formula & symmetry & system & experimental value & theory & calculated E$_{gap}$ [eV] \\
\hline
eta2-AlCu & C2/m & +2.25% biaxial strain parallel to (001) & unstrained AlCu (C2/m): band gap 0 eV (metallic, no gap) & BLYP & 0.00 \\
cubic PuPt & Pm-3m & - & - & HSE & 0.00 \\
monoclinic TaPtS$_{2}$Se$_{2}$ & P2/m & - & - & OFR2 & 0.00 \\
monoclinic monocalcium aluminate & P2$_{1}$/m & - & - & HSE & 6.90 \\